DFT results

crystal; space group; functional; nearest neighbours (Hg–S) [Å]; nearest neighbours (Na–S) [Å]; nearest neighbours (Na–I) [Å]
Na2HgSI2; Cmcm; r²SCAN+rVV10; 2.36; 2.90; 3.14